First-principles data

Formula	Symmetry	System	Functional	Remark	Surface energy γ [J/m²]	measured
(11-20) iron palladium surface	#166	slab thickness = 5.3 Å	PBEsol	-	2.02	-
(100) rutile ruthenia surface	-	slab thickness = 6.7 Å	PBEsol	-	1.70	-
NiSi	Pmmn	(110) surface, 11.0 Å film	MACE-MPA-0 (machine-learned potential)	doubtful	1.17	-
AlB2-type CrB2	P6/mmm	(11-20) surface, 5.9 Å film	CHGNet 0.3.0 (machine-learned potential)	-	1.34	-
Mn3Ir	P63/mmc	(10-10) surface, 8.9 Å film	WC	doubtful: it includes the strain energy of another functional's geometry	3.10	-
beta-Ga2O3	C2/m	(100) surface, 11.9 Å film	PBEsol	-	0.59	-
(11-20) CdO2Zn surface	#160	slab thickness = 6.9 Å	PW91	doubtful: it includes the strain energy of another functional's geometry	0.63	-
(11-20) BCV surface	#187	slab thickness = 4.1 Å	LDA	-	2.25	-
(010) CCl2N2Sr2 surface	#12	slab thickness = 10.6 Å	revPBE+D3(BJ)	doubtful: it includes the strain energy of another functional's geometry	0.61	-
(10-10) C2NbTa surface	#164	slab thickness = 8.1 Å	r2SCAN+SOC	doubtful: it includes the strain energy of another functional's geometry	2.16	-
(10-10) AlAs6Ga3In2 surface	#157	slab thickness = 6.1 Å	RPBE	doubtful: it includes the strain energy of another functional's geometry	0.38	-
(11-20) SeTeZn2 surface	#156	slab thickness = 8.3 Å	PBEsol	-	0.27	-
PbGeSSe	Pmn21	(100) surface, 4.0 Å film	PBEsol	-	0.25	-
(110) CuNiSi surface	#216	slab thickness = 5.7 Å	PET-OMat-S (machine-learned potential)	-	1.36	-
(001) zirconium titanate surface	#4	slab thickness = 15.4 Å	r2SCAN	-	2.49	-
rock-salt RbCl	Fm-3m	(001) surface, 9.8 Å film	PBE+D3	doubtful: it includes the strain energy of another functional's geometry	0.20	-
(311) L12 Al3Li surface	-	slab thickness = 12.1 Å	PBE	-	0.95	-
(110) AuPtTi2 surface	#123	slab thickness = 4.0 Å	PBEsol	-	1.99	-
(101) L10 PdZn surface	#123	slab thickness = 8.9 Å	PET-MAD-S 1.6 (machine-learned potential)	-	1.24	-
(110) magnesium carbonate surface	#62	slab thickness = 7.0 Å	revTPSS	doubtful: it includes the strain energy of another functional's geometry	0.68	-
(100) Ni3Ta surface	#59	slab thickness = 8.5 Å	PBE	-	2.24	-
(11-20) CSiV2 surface	#166	slab thickness = 7.2 Å	PBEsol	-	2.67	-
(10-10) caesium hexafluorozirconate surface	#164	slab thickness = 10.7 Å	LDA	-	0.24	-
(001) alpha-cristobalite silicon(IV) oxide surface	-	slab thickness = 7.0 Å	PET-OMat-S (machine-learned potential)	-	1.90	SiO2 (phase not stated): mean surface energy 0.307 J/m² (silica)